{"compound": "Al2TaC2", "space_group": "Immm", "method": "HSE06", "remark": "without LO-TO splitting", "highest-frequency Γ mode without LO–TO splitting [cm-1]": 709}